{"compound": "Mo3Ga(100) grown on CrSb(0001), lattice match 3", "method": "r²SCAN+rVV10", "work of separation W_sep [J/m2]": 3.31, "minimum distance across the interface d_min [Å]": 2.50, "junction contact potential [eV]": 0.573}